DFT results

When a surface Si atom (bonded to 3 N, and to O of the adsorbate; 0.3 Å below the adsorbate-free surface's top heavy atom) beside intact adsorbed H2O2 on bare β-Si3N4(0001) (coverage 0.67 per nm²) is calculated with HSE06 ΔSCF on r2SCAN+rVV10 geometries (remark: its lab check passed, but had no case like this; the surface is metastable, as it has a lower form; at best metastable, as a reacted form is lower), the Si 2p3/2 BE (vs. E_vac of the adsorbate-free surface, one-point calibration to experiment) is 107.36 eV and the ΔBE(Si 2p3/2) vs. the substrate peak is 0.55 eV. We ran HSE06 ΔSCF on r2SCAN+rVV10 geometries on a surface Si atom (bonded to 4 Si, and to Co of the adsorbate; 1.3 Å below the adsorbate-free surface's top heavy atom) beside the adsorbed product of the step Si-H* + CoCp(CO)2 → Si-Co(CO)2* + CpH on Si(100)-(2×1):H with H–Si–Si–H dimers (areal coverage of 0.85 per square nanometer) (remark: its lab check passed, but had no case like this; the product may have lower forms) and found that its Si 2p3/2 BE (vs. E_vac of the adsorbate-free surface, one-point calibration to experiment) is 103.92 eV and its ΔBE(Si 2p3/2) vs. the substrate peak is 0.01 eV. We ran PBEsol ΔSCF on r2SCAN+rVV10 geometries on a Si atom (in Cl3Si; bonded to 3 Cl, and to O of the surface) of reacted SiCl4 (split into Cl3Si (on O) and Cl (on Hf)) on amorphous HfO2 with 6.7 F atoms/nm² (areal coverage of 0.84 per square nanometer) (remark: its lab check passed, but had no case like this; one small patch, and a learned potential made the glass; the surface is metastable, as it has a lower form; other products may be lower) and found that its Si 2p3/2 BE (vs. E_vac of the adsorbate-free surface, one-point calibration to experiment) is 108.78 eV. We ran PBEsol ΔSCF on r2SCAN+rVV10 geometries on a Si atom (in a molecule with no bond to the surface; bonded to N and 3 C) of intact adsorbed SiMe3(NEt2) on amorphous Al2O3 with 7.2 OH groups/nm² (areal coverage of 0.90 per square nanometer) (remark: its lab check passed, but had no case like this; one small patch, and a learned potential made the glass; the surface is metastable, as it has a lower form) and found that its Si 2p3/2 BE (vs. E_vac of the adsorbate-free surface, one-point calibration to experiment) is 105.61 eV. When a surface Si atom (bonded to Si and 2 Ge, and to N of the adsorbate; 0.6 Å below the adsorbate-free surface's top heavy atom) beside intact adsorbed Hf(NMe2)4 on clean p(2×2)-reconstructed Si0.5Ge0.5(100) surface with asymmetric dimers (areal coverage of 0.82 per square nanometer) is calculated with PBEsol ΔSCF on r2SCAN+rVV10 geometries (remark: its lab check passed, but had no case like this; one random arrangement of the alloy; a bond of the surface opens), the Si 2p3/2 BE (vs. E_vac of the adsorbate-free surface, one-point calibration to experiment) is 104.61 eV and the ΔBE(Si 2p3/2) vs. the substrate peak is 0.32 eV. We ran r2SCAN ΔSCF on r2SCAN+rVV10 geometries on a surface Si atom (bonded to 3 O, and to O of the adsorbate; 2.4 Å below the adsorbate-free surface's top heavy atom) beside reacted O3 (turned into ClO3 (with Cl from the slab, on Si)) on Cl-terminated α-cristobalite SiO2(101) (4.9 Cl/nm²) (areal coverage of 0.61 per square nanometer) (remark: its lab check passed, but had no case like this; other products may be lower) and found that its Si 2p3/2 BE (vs. E_vac of the adsorbate-free surface, one-point calibration to experiment) is 108.97 eV, its ΔBE(Si 2p3/2) vs. the substrate peak is -0.07 eV, its initial-state Si 2p3/2 chemical shift referenced to the substrate signal is -0.02 eV and its final-state component of the Si 2p3/2 CLS (referenced to the substrate line) is -0.05 eV. When a Si atom (bonded to 2 N and 2 C) of intact adsorbed SiMe2(NMe2)2 on Cu2O(111) (clean surface) (areal coverage of 0.81 per square nanometer) is calculated with HSE06 ΔSCF on r2SCAN+rVV10 geometries (remark: its lab check passed, but had no case like this; another termination may be more stable; the surface is metastable, as it has a lower form), the Si 2p3/2 BE (vs. E_vac of the adsorbate-free surface, one-point calibration to experiment) is 106.70 eV. When a Si atom (bonded to N and 3 C) of intact adsorbed SiMe3(NMe2) on ZnO(0001) (wurtzite, hydroxylated, 5.6 bridging OH/nm²) (areal coverage of 0.92 per square nanometer) is calculated with r2SCAN ΔSCF on r2SCAN+rVV10 geometries (remark: its lab check passed, but had no case like this; the slab has an unscreened polarization field; the slab's own field lowers the top's lines by roughly 0.2 eV against the substrate's; a bond of the surface opens), the Si 2p3/2 BE (vs. E_vac of the adsorbate-free surface, one-point calibration to experiment) is 104.88 eV.